Simulation summary

At the SCAN+rVV10 level, cubic TiTaWGa (No. 216) (remark: doubtful: the average over energy may be far from the value at the Fermi level itself, and can even change the other way) shows a density of states within about 0.2 eV of the Fermi level of 0.355 states/eV per atom.

According to PBEsol, orthorhombic CoPSe (No. 31) has an energy of formation of -0.55 eV per atom.

At the PBEsol level, rhombohedral Ca2CdWO6 (No. 146) shows a shear modulus (Hill average) of 43.69 GPa, a Young's modulus (Hill average) of 116.7 GPa, an elastic constant C11 of 216.1 GPa, an elastic constant C12 of 118.2 GPa and an elastic constant C13 of 75.40 GPa.

At the HSE06 level, delafossite CuScO2 (No. 166) (remark: doubtful: the cell isn't fully relaxed) shows a density of states within about 0.2 eV of the Fermi level of 0.547 states/eV per atom, a spin polarisation near the Fermi level of -56.75 % and a largest spin moment on one atom of 0.781 μB.

According to r²SCAN, Ir2PtCuAl2 (C2) has a lattice constant a of 8.413 Å, a lattice constant b of 4.833 Å, a lattice constant c of 4.928 Å, a density of 13.94 g/cm³, a mean distance to the nearest neighbour of 2.574 Å and a β of the conventional cell of 124.0 °.

At the PBEsol level, ScTeSe (Cm) shows a lattice constant a of 14.27 Å, a lattice constant b of 3.767 Å, a lattice constant c of 5.638 Å, a density of 5.990 g/cm³, a mean distance to the nearest neighbour of 2.773 Å and a β of the conventional cell of 113.0 °.

At the rSCAN level, tetragonal Y2ZnAl (No. 123) shows an energy of formation of -0.46 eV per atom.

At the r²SCAN+rVV10 level, orthorhombic Sc3Ni (No. 71) shows a density of states within about 0.4 eV of the Fermi level of 0.959 states/eV per atom.